DFT results

r2SCAN run on 4H-silicon carbide, interstitial nickel atom (Niᵢ), 4H polytype, charge +1, 1 unpaired electron(s) (remark: rough, as its electronic state depends on the k-points) finished: distance from Ni to Si (the nearest Si) = 2.22 Å, stretching force constant between Ni and Si (the nearest Si) = 6.8 eV/Å², distance from Ni to Si (the 2nd nearest Si) = 2.23 Å, stretching force constant between Ni and Si (the 2nd nearest Si) = 7.4 eV/Å², distance from Ni to Si (the 3rd nearest Si) = 2.23 Å, stretching force constant between Ni and Si (the 3rd nearest Si) = 6.3 eV/Å²